Computed values

* CaZnGa2 (space group Cmcm, no. 63): r2SCAN meta-GGA width of the energy range where the principal components of Re ε differ in sign 0.00 eV, average interband dielectric loss factor ε″ over the 800–2500 nm band 32